Calculated properties

At the transition-state theory on r²SCAN+rVV10 level, the reaction S-H* + Si2Cl6 → S-Si(SiCl3)Cl2* + HCl (first ligand exchange; SiCl3 = trichlorosilyl) on zinc-blende ZnS(110) with 1 ML of H2S (one per surface Zn), one third dissociated to SH + H (1.22 nm² slab cell) (remark: this method missed its lab check on barriers; the reference surface relaxed to a lower form) shows a lg(k/s⁻¹), adsorbed state → TS, at 300 °C of 5.5 and a lg(k/s⁻¹), adsorbed state → TS, at 400 °C of 6.4.

According to transition-state theory on r²SCAN+rVV10, the reaction Bi (adatom) + Si (top layer) → Bi (top layer) + Si (adatom) (an adatom's exchange into the top layer) on clean Si(001)-2×1 (2.36 nm² cell) (remark: not checked against measurements) has a log10 of the rate constant in s⁻¹ at 400 °C of 3.2, a log10 of the rate constant in s⁻¹ at 600 °C of 5.5, a log10 of the rate constant in s⁻¹ at 800 °C of 6.9 and a log10 of the rate constant in s⁻¹ at 1000 °C of 7.9.

At the transition-state theory on rev-vdW-DF2//r²SCAN+rVV10 level, the reaction N-Ta(NtBu)(NEt2)2* + N2H4 → N-Ta(NtBu)(NEt2)(NHNH2)* + HNEt2 (co-reactant's ligand exchange; following N-H* + Ta(NtBu)(NEt2)3 → N-Ta(NtBu)(NEt2)2* + HNEt2; the grafted Ta is bonded to one NH of the surface) on β-Si3N4(0001) slab with 6.0 NH2 and 6.0 NH surface sites per nm² (periodic cell with a 1.50 nm² cross section) (remark: r2SCAN+rVV10 missed its lab check on barriers; a higher saddle may lie on the way) shows a log10(k_f/s⁻¹) at 300 °C starting from the adsorbed pre-reaction complex of 4.2 and a log10(k_f/s⁻¹) at 400 °C starting from the adsorbed pre-reaction complex of 5.3.

According to transition-state theory on rev-vdW-DF2//r²SCAN+rVV10, the reaction Zn-O-H* + LaCp3 → Zn-O-La(C5H5)2* + CpH (next cycle's ligand exchange; following O-H* + ZnMe2 → O-ZnMe* + CH4 and then O-ZnMe* + H2O → O-Zn(OH)* + CH4; the grafted Zn is bonded to one O and one OH of the surface) on α-cristobalite SiO2(101) slab with 4.9 single Si–OH groups per square nanometer of surface (periodic cell with a 1.63 nm² cross section) (remark: r2SCAN+rVV10 missed its lab check on barriers; other bonds change too; the products lie above the transition state) has a log10(k_f/s⁻¹) at 100 °C starting from the adsorbed pre-reaction complex of 10.1, a log10(k_f/s⁻¹) at 200 °C starting from the adsorbed pre-reaction complex of 10.7, a log10(k_f/s⁻¹) at 300 °C starting from the adsorbed pre-reaction complex of 11.2 and a log10(k_f/s⁻¹) at 400 °C starting from the adsorbed pre-reaction complex of 11.5.

At the transition-state theory on HSE06-D3(BJ)//r²SCAN+rVV10 with a CCSD(T) cluster correction level, the etch step (*Si)3SiBr + H2O(g) → (*Si)2SiBr(OH) + *SiH (H2O breaking the Si-Si back bond) on slab of Si(111) whose top-layer atoms are each capped with one Br (periodic slab with a lateral area of 1.15 nm²) (remark: r2SCAN+rVV10 missed its lab check on barriers; a higher saddle may lie on the way) shows a log₁₀[k(25 °C)/s⁻¹] for reaction from the adsorbed complex of -40.1.

According to transition-state theory on ωB97M-V//r²SCAN+rVV10, the reaction O-H* + O-SiHCl2* → (O)2SiHCl* + HCl (later ligand exchange; following O-H* + SiHCl3 → O-SiHCl2* + HCl; the grafted Si is bonded to one O of the surface) on amorphous InGaZnO4 with 6.9 OH per nm² (1.16 nm² cell) (remark: r2SCAN+rVV10 missed its lab check on barriers; may be largely strain; one patch of a glass that a learned potential made) has a log10 of the rate constant in s⁻¹ at 100 °C of 3.3, a log10 of the rate constant in s⁻¹ at 200 °C of 5.1, a log10 of the rate constant in s⁻¹ at 300 °C of 6.2 and a log10 of the rate constant in s⁻¹ at 400 °C of 7.0.

According to transition-state theory on HSE06-D3(BJ)//r²SCAN+rVV10, the reaction SH* → S* + H* (decomposition of an adsorbed fragment; the group's H moves to a surface Ge atom that is two bonds from its site, and its S atom bonds to a surface Ge atom that is bonded to its site) at the two atoms of one dimer (Ge-SH and Ge-H) on (001)-(2×1) surface of Ge, clean away from the reaction site (2.56 nm² slab cell) (remark: r2SCAN+rVV10 missed its lab check on barriers; may be too high, as neighbouring dimers tilt alike at a saddle) has a log10 of the rate constant in s⁻¹ at 300 °C of 1.4, a log10 of the rate constant in s⁻¹ at 400 °C of 3.0 and a log10 of the rate constant in s⁻¹ at 500 °C of 4.2.

According to transition-state theory on RPBE//r²SCAN+rVV10, the etch step (*Ge)GeCl3 + *Ge-Cl → *Ge + *Ge + GeCl4(g) (GeCl4 leaving, with a neighbour's Cl; once the site has reacted with 2 Cl2) on Si0.5Ge0.5(100)-(2×1), with one Cl on each dimer atom (Ge site starting with three Ge–Cl bonds (2.17, 2.17, 2.18 Å) and one Ge–Ge bond (2.57 Å), 1.22 nm² periodic cell) (remark: r2SCAN+rVV10 missed its lab check on barriers; a lower path may exist; includes the strain of a crowded layer; one random arrangement of the alloy) has a base-10 logarithm of the forward rate constant in s⁻¹ at 25 °C, with an intermediate as the initial state of 9.5, a base-10 logarithm of the forward rate constant in s⁻¹ at 250 °C, with an intermediate as the initial state of 10.9 and a base-10 logarithm of the forward rate constant in s⁻¹ at 600 °C, with an intermediate as the initial state of 11.7.

According to transition-state theory on RPBE//r²SCAN+rVV10, the ligand transfer F* + AlH(CH3)2 → H* + AlF(CH3)2, which hands H to a top In atom (originally bonded to 3 O and 3 F) on fluorinated bixbyite In2O3(111) with 3.4 F/nm² (lateral cell area of 1.78 nm²) (remark: r2SCAN+rVV10 missed its lab check on barriers; a higher saddle may lie on the way; a lower path may exist; the barrier may be largely the molecule's release from another site; the reagent may bind far more strongly at the surface's O) has a log10 of the rate coefficient in s⁻¹ for crossing the activation barrier from the adsorbed state, 150 °C of 1.7, a log10 of the rate coefficient in s⁻¹ for crossing the activation barrier from the adsorbed state, 250 °C of 4.0 and a log10 of the rate coefficient in s⁻¹ for crossing the activation barrier from the adsorbed state, 350 °C of 5.5.

According to transition-state theory on HSE06-D3(BJ)//r²SCAN+rVV10, the etch step *Sn + *OH + HCl(g) + H2O(g) → *Sn-Cl + H2O(g) + H2O(g) (HCl turning OH into H2O, with H2O as the proton's relay) on hydroxylated rutile SnO2(110), with 4.7 terminal OH and 4.7 bridging OH per nm² (periodic slab with a lateral area of 1.29 nm²) (remark: not checked against measurements; a barrierless path may exist; may be too low, as electrons may enter the slab's coarsely sampled conduction band; sensitive to the slab's thickness; the products lie above the transition state) has a log₁₀ k (s⁻¹) for the step from an intermediate at 25 °C of 0.8, a log₁₀ k (s⁻¹) for the step from an intermediate at 250 °C of 5.9 and a log₁₀ k (s⁻¹) for the step from an intermediate at 600 °C of 8.5.

According to transition-state theory on rev-vdW-DF2//r²SCAN+rVV10, the reaction Si-H* + SiH3(NiPr2) → Si-SiH3* + HNiPr2 (ligand exchange on a hydrogen-ended surface) on 4H-SiC(0001) with one H adatom on each top-layer Si (periodic cell with a 0.98 nm² cross section) (remark: not checked against measurements; a lower path may exist; on the hexagonally stacked one of this polytype's two terraces) has a log10(k_f/s⁻¹) at 100 °C starting from the adsorbed pre-reaction complex of -14.4, a log10(k_f/s⁻¹) at 200 °C starting from the adsorbed pre-reaction complex of -8.8, a log10(k_f/s⁻¹) at 300 °C starting from the adsorbed pre-reaction complex of -5.2 and a log10(k_f/s⁻¹) at 400 °C starting from the adsorbed pre-reaction complex of -2.7.

At the transition-state theory on HSE06-D3(BJ)//r²SCAN+rVV10 level, the reaction B(C2H5)3(g) + H* → B(C2H5)2* + C2H6(g) (exchange with a surface group; the molecule's C atom bonds to the surface group's H atom, and the rest of the molecule stays on the surface) at a surface In atom on hydrogen-covered InN(0001) (H on 3 of every 4 surface atoms, 1.30 nm² slab cell) (remark: not checked against measurements) shows a lg(k/s⁻¹), adsorbed state → TS, at 400 °C of 5.8, a lg(k/s⁻¹), adsorbed state → TS, at 550 °C of 7.1 and a lg(k/s⁻¹), adsorbed state → TS, at 700 °C of 8.0.

At the transition-state theory on r²SCAN+rVV10 level, the reaction HfCl3* → HfCl2* + Cl* (further dissociation; following HfCl4 → HfCl3* + Cl*; the grafted Hf is bonded to one N of the surface) on bare cubic TaN(100), distorted (1.54 nm² slab cell) (remark: not checked against measurements; its electronic state is in doubt; the ideal slab's distortion is peculiar to this cell) shows a log10 of the rate constant in s⁻¹ at 100 °C of 4.3, a log10 of the rate constant in s⁻¹ at 200 °C of 6.0, a log10 of the rate constant in s⁻¹ at 300 °C of 7.2 and a log10 of the rate constant in s⁻¹ at 400 °C of 8.0.

According to transition-state theory on r²SCAN+rVV10, the reaction CoCp(CO)2 → Co(C5H5)(CO)* + CO* (dissociative adsorption) on Ag(111) clean surface (1.15 nm² slab cell) (remark: this method missed its lab check on barriers) has a lg(k/s⁻¹), adsorbed state → TS, at 300 °C of 7.3 and a lg(k/s⁻¹), adsorbed state → TS, at 400 °C of 8.1.

At the transition-state theory on HSE06-D3(BJ)//r²SCAN+rVV10 level, the reaction O-H* + Si2Cl6 → O-Si(SiCl3)Cl2* + HCl (first ligand exchange; SiCl3 = trichlorosilyl) on hydroxylated anatase TiO2(001), with 4.7 terminal OH per nm² (1.28 nm² cell) (remark: r2SCAN+rVV10 missed its lab check on barriers; other bonds change too; the saddle may be that of another motion) shows a base-10 logarithm of the rate constant (s⁻¹) at 300 °C, with an intermediate as the initial state of 8.1 and a base-10 logarithm of the rate constant (s⁻¹) at 400 °C, with an intermediate as the initial state of 8.9.

At the transition-state theory on RPBE//r²SCAN+rVV10 level, the reaction OH* → O* + H* (ligand's decomposition on a metal; following H2O → OH* + H) on Pt(111) clean surface (1.07 nm² slab cell) (remark: not checked against measurements; its electronic state is in doubt) shows a log10 of the rate constant in s⁻¹ at 100 °C of 1.4, a log10 of the rate constant in s⁻¹ at 200 °C of 3.9, a log10 of the rate constant in s⁻¹ at 300 °C of 5.5 and a log10 of the rate constant in s⁻¹ at 400 °C of 6.6.